{"formula": "D022 VAl3", "sg": "I4/mmm", "case": "(100) surface, 5.7 Å film", "xc": "DFT (PBEsol)", "workfunction [eV]": 4.5}
{"formula": "hcp Co", "sg": "P6₃/mmc, no. 194", "case": "(101̄0) face, slab thickness = 13.0 Å", "xc": "DFT (PBE)", "workfunction [eV]": 4.7, "measured": "Co (hcp, P63/mmc): work function = 5 eV"}
{"formula": "AlAg", "sg": "R3̄m, no. 166", "case": "(112̄0) face, slab thickness = 7.4 Å", "xc": "DFT (PBE)", "workfunction [eV]": 4.4}
{"formula": "ε-SnAg₃", "sg": "Pmmn, no. 59", "case": "(100) face, slab thickness = 7.2 Å", "xc": "DFT (PBEsol)", "workfunction [eV]": 4.5}